Crystal & Symmetry & Theory & Remark & Formation enthalpy [eV/atom] \\
\hline
Ti$_{5}$Co$_{6}$Ni & #71 & OFR2 & doubtful: it includes the strain energy of another functional's geometry & -0.38 \\
Zr8Ir5RhMn2 & Cm & DFT (PBEsol) & - & -0.60 \\
As$_{2}$OS$_{2}$ & #129 & r2SCAN meta-GGA & doubtful: it includes the strain energy of another functional's geometry & -0.26 \\
Na$_{2}$ZrF$_{6}$ & #162 & PET-MAD-S 1.6 (machine-learned potential) & - & -3.66 \\
TaNbInB & #164 & MACE-MPA-0 (machine-learned potential) & - & -0.34 \\
BeCu$_{2}$GeSe$_{4}$ & #40 & r2SCAN-L & doubtful: it includes the strain energy of another functional's geometry & -0.33 \\
HfPt$_{2}$Se$_{4}$Te$_{2}$ & #8 & BEEF-vdW & - & -0.58 \\
BaPbSeTe & R3m & RPA@r2SCAN & - & -1.35 \\